Computed values

With PET-MAD-S 1.6 (machine-learned potential), we obtain for Hf8SbAs3 (Amm2) a highest Γ-point phonon frequency of the simulation cell of 228.6 1/cm and a formation energy referenced to the I4/mmm phases of Hf$_2$As and Hf$_2$Sb of 18.58 meV/atom.
With PET-MAD-S 1.6 (machine-learned potential), we obtain for monoclinic Pb$_6$Sn$_2$Te$_3$S$_5$ (Cm, monoclinic) a highest Γ-point phonon frequency of the simulation cell of 241.4 1/cm.
With SevenNet-l3i5 (machine-learned potential), we obtain for BiAlPbBaO6 (F-43m) a highest Γ-point phonon frequency of the simulation cell of 678.6 1/cm.
Calculations on monoclinic Nb$_2$MoAl$_{12}$ (Cm, monoclinic) with SevenNet-l3i5 (machine-learned potential) yield a highest Γ-point phonon frequency of the simulation cell of 363.2 1/cm and a formation energy referenced to the Cm phases of MoAl$_4$ and NbAl$_4$ of 10.85 meV/atom.
Calculations on orthorhombic Ta$_2$NbW$_6$Al$_3$ (Immm, orthorhombic) with PET-OMAD-S (machine-learned potential) (remark: doubtful: it relaxed to a cell whose proportions differ from the given one's by over 8%) yield a highest Γ-point phonon frequency of the simulation cell of 329.6 1/cm and a formation energy referenced to the Fm$\bar{3}$m phases of TaW$_2$Al and NbW$_2$Al of -1.309 meV/atom.
With MACE-MPA-0 (machine-learned potential), we obtain for orthorhombic ordered Hf$_{1.5}$Ti$_{0.5}$Pt$_3$ (Amm2, orthorhombic) a highest Γ-point phonon frequency of the simulation cell of 193.7 1/cm and a formation energy referenced to the I4/mmm phases of Hf$_2$Pt$_3$ and Ti$_2$Pt$_3$ of 4.708 meV/atom.
With PET-OMat-S (machine-learned potential), we obtain for SrBiCuS3 (Cmcm) a highest Γ-point phonon frequency of the simulation cell of 264.6 1/cm.
Calculations on tetragonal MgLaInSiO$_6$ (I$\bar{4}$, tetragonal) with MACE-MPA-0 (machine-learned potential) yield a highest Γ-point phonon frequency of the simulation cell of 728.2 1/cm.
Calculations on monoclinic GeN$_3$Br (P2$_1$/m, monoclinic) with r²SCAN yield a highest Γ-point phonon frequency of the simulation cell of 2268 1/cm.
With r²SCAN, we obtain for InGa3As2Sb2 (Fmm2) a highest Γ-point phonon frequency of the simulation cell of 241.6 1/cm and a formation energy referenced to the P$\bar{4}$m2 phases of Ga$_2$AsSb and In$_2$AsSb of 10.45 meV/atom.
Calculations on monoclinic H$_6$InGaN$_2$F$_6$ (Cm, monoclinic) with PBEsol+D3(BJ) yield a highest Γ-point phonon frequency of the simulation cell of 3336 1/cm and a formation energy referenced to the Aem2 phases of H$_3$GaNF$_3$ and H$_3$InNF$_3$ of -0.570 meV/atom.
Calculations on monoclinic CsKNH$_5$ (Cm, monoclinic) with r²SCAN yield a highest Γ-point phonon frequency of the simulation cell of 3292 1/cm.
With rigid-ion Morse (force field), we obtain for tetragonal BaMgZr$_2$O$_6$ (I$\bar{4}$2m, tetragonal) a highest Γ-point phonon frequency of the simulation cell of 934.7 1/cm.
With HSE, we obtain for Cu4Sn3Pb5 (P-43m) a highest Γ-point phonon frequency of the simulation cell of 130.6 1/cm.
Calculations on InAl3P3Sb (Pm) with GFN1-xTB (tight binding) yield a highest Γ-point phonon frequency of the simulation cell of 419.1 1/cm.
Calculations on RbCuH2 (Fd-3m) with GGA-PBEsol (remark: doubtful: two programs disagree under PBEsol) yield a highest Γ-point phonon frequency of the simulation cell of 1728 1/cm.
With r²SCAN, we obtain for tetragonal Ag$_3$AuIn$_8$ (P422, tetragonal) a highest Γ-point phonon frequency of the simulation cell of 158.4 1/cm and a formation energy referenced to the I4/mcm phases of AgIn$_2$ and AuIn$_2$ of -4.748 meV/atom.
Calculations on Cd2 Pb6 S1 Se6 Te1 (I4mm) with PET-OMAD-S (machine-learned potential) yield a highest Γ-point phonon frequency of the simulation cell of 175.6 1/cm.
Calculations on cubic ordered K$_{0.25}$Li$_{1.75}$O (P$\bar{4}$3m, cubic) with MACE-MPA-0 (machine-learned potential) yield a highest Γ-point phonon frequency of the simulation cell of 583.2 1/cm.
Calculations on orthorhombic Cd$_2$HgMg$_2$S$_4$Se (Imm2, orthorhombic) with SevenNet-l3i5 (machine-learned potential) yield a highest Γ-point phonon frequency of the simulation cell of 273.2 1/cm.
Calculations on orthorhombic Ag$_2$BiSbO$_2$S$_2$ (Imma, orthorhombic) with SevenNet-l3i5+D3(BJ) (machine-learned potential) yield a highest Γ-point phonon frequency of the simulation cell of 485.6 1/cm.
With SevenNet-0 (machine-learned potential), we obtain for Li2LaSbO4 (Imma) a highest Γ-point phonon frequency of the simulation cell of 676.9 1/cm.
With r²SCAN, we obtain for cubic CmCd$_3$O$_4$ (Pm$\bar{3}$m, cubic) a highest Γ-point phonon frequency of the simulation cell of 277.8 1/cm, a highest spin moment of any atom of 6.481 Bohr magnetons and a formation energy with respect to the Fm$\bar{3}$m phases of curium monoxide and CdO of -93.93 meV/atom.
With rigid-ion Morse (force field), we obtain for tetragonal Ca$_2$TiGeO$_6$ (I4/m, tetragonal) a highest Γ-point phonon frequency of the simulation cell of 937.8 1/cm.
Calculations on NaCl-type PuP with SevenNet-0 (machine-learned potential) yield a highest Γ-point phonon frequency of the simulation cell of 190.8 1/cm.
Calculations on monoclinic KNaPuCl$_6$ (Cm, monoclinic) with PET-OMat-S (machine-learned potential) yield a highest Γ-point phonon frequency of the simulation cell of 281.3 1/cm.
With PET-OMat-S (machine-learned potential), we obtain for tetragonal Ti$_7$NbMo$_2$Ni$_2$ (I4mm, tetragonal) a highest Γ-point phonon frequency of the simulation cell of 254.7 1/cm and a formation energy referenced to the P4/mmm phases of Ti$_4$MoNi and Nb$_4$MoNi of 7.519 meV/atom.
Calculations on monoclinic Mg$_3$Be$_3$NiO$_8$ (C2/m, monoclinic) with MACE-MPA-0+D3(BJ) (machine-learned potential) yield a highest Γ-point phonon frequency of the simulation cell of 680.9 1/cm.
With PET-OMat-S (machine-learned potential), we obtain for monoclinic Zr$_6$TiVN$_2$ (Cm, monoclinic) a highest Γ-point phonon frequency of the simulation cell of 596.2 1/cm.
With GGA-PBEsol, we obtain for monoclinic K$_2$PdZnCdCl$_8$ (Cm, monoclinic) a highest Γ-point phonon frequency of the simulation cell of 357.9 1/cm.
Calculations on orthorhombic Cu$_2$Pt$_2$NiAl$_5$ (Amm2, orthorhombic) with SevenNet-0 (machine-learned potential) yield a highest Γ-point phonon frequency of the simulation cell of 329.3 1/cm.
With GGA-PBEsol, we obtain for orthorhombic Pt$_4$Zn$_2$CdAl (Amm2, orthorhombic) a highest Γ-point phonon frequency of the simulation cell of 297.9 1/cm and a formation energy referenced to the I4/mmm phases of Pt$_4$Zn$_3$Al and Pt$_4$Cd$_3$Al of 37.60 meV/atom.